With r2SCAN+U, we obtain for MnP2O7 [P2_1/c, No. 14] a stiffness matrix element C46 of -22.3 GPa.